First-principles data

calcite-type AlBO3 (space group R-3c) / DFT-HSE06 / static permittivity: 8.2